DFT results

PBEsol run on orthorhombic Ga4NPAs2 in Amm2, antimony on the arsenic site (Sb(As)), 1 in 8 finished: N(E) within ~0.4 eV of EF = 0.144 states/eV per atom